Calculated properties

According to diffusion Monte Carlo on cohesion (with LDA's fixed nodes, against r²SCAN+rVV10), monoclinic BeAs2 [C2/c] has a DMC correction to E_coh of -0.27 eV/atom.